Calculated properties

| Compound | System | Method | Remark | Result |
|---|---|---|---|---|
| decomposition of surface-bound CH2CH to surface-bound CH2C and hydrogen adatom on Mo(111) | - | harmonic transition-state theory on r2SCAN+rVV10//rev-vdW-DF2 | the same calculation in rev-vdW-DF2 missed its lab check on barriers | base-10 logarithm of the forward reaction rate constant in s⁻¹ at 200 °C 10.8; base-10 logarithm of the forward reaction rate constant in s⁻¹ at 300 °C 11.3; base-10 logarithm of the forward reaction rate constant in s⁻¹ at 400 °C 11.6; log10(k_rev/s⁻¹) at 300 °C, per site at unit coverages 5.7 |
| MoNCl4* dissociation to MoNCl3* and Cl* on the Mo/N termination of β-Mo2N(001) | - | harmonic transition-state theory on rev-vdW-DF2 | this method missed its lab check on barriers | base-10 logarithm of the forward reaction rate constant in s⁻¹ at 200 °C 5.7; base-10 logarithm of the forward reaction rate constant in s⁻¹ at 300 °C 6.9; base-10 logarithm of the forward reaction rate constant in s⁻¹ at 400 °C 7.7; log10(k_rev/s⁻¹) at 300 °C, per site at unit coverages -2.8 |
| conversion of adsorbed CH3NC(CH)O and adsorbed oxygen into adsorbed CH3NC(C)O and adsorbed OH on Ru(10-11) | - | harmonic transition-state theory on RPBE//rev-vdW-DF2 | - | base-10 logarithm of the per-site forward rate constant in s⁻¹ at 200 °C and unit coverages 0.3; base-10 logarithm of the per-site forward rate constant in s⁻¹ at 300 °C and unit coverages 2.5; base-10 logarithm of the per-site forward rate constant in s⁻¹ at 400 °C and unit coverages 4.1; log10(k_rev/s⁻¹) at 300 °C, per site at unit coverages 4.1 |
| formation of C* and H* from surface-bound CH on the (111) facet of Rh with preadsorbed C at an areal density of 4.0 nm⁻² | supercell area of 1.01 nm² | harmonic transition-state theory on rev-vdW-DF2 | this method missed its lab check on clean surfaces' barriers | base-10 logarithm of the forward reaction rate constant in s⁻¹ at 200 °C 0.7; base-10 logarithm of the forward reaction rate constant in s⁻¹ at 300 °C 2.9; base-10 logarithm of the forward reaction rate constant in s⁻¹ at 400 °C 4.5; log10(k_rev/s⁻¹) at 300 °C, per site at unit coverages 8.4 |